Within DFT-r2SCAN, antimony replacing hafnium (Sb_Hf) in monoclinic ordered Hf₀.₅Zr₀.₅O₂ (space group P2₁) (alloy with ordered site occupancies) is found to have a shortest Sb–O bond length, q = +1 of 1.97 Å and an off-centre displacement of the Sb atom at charge +1 of 0.10 Å.

Within DFT-r2SCAN, antimony replacing lithium (Sb_Li) in ferroelectric LiNbO₃ is found to have a shortest Sb–O bond length, q = +4 of 1.95 Å, an off-centre displacement of the Sb atom at charge +4 of 0.08 Å, a shortest Sb–O bond length, q = +2 of 2.21 Å and an off-centre displacement of the Sb atom at charge +2 of 0.17 Å.